Calculated properties

compound & space group & method & remark & result \\
\hline
CoNi2Pt3Cu6 & C2/m & PBEsol & - & energy of mixing from CoPtCu2 and NiPtCu2 in the R-3m structure 6.495 meV/atom; Poisson's ratio (Hill average) 0.326; longitudinal speed of sound in a polycrystal 5.000 km/s; transverse speed of sound in a polycrystal 2.540 km/s; elastic Debye temperature 367.1 K \\
Co2NiPt3Cu6 & C2/m & HSE06 & doubtful: the run may have ended in a false, metastable or unconverged electronic or spin state & energy of mixing from CoPtCu2 and NiPtCu2 in the R-3m structure -14.93 meV/atom \\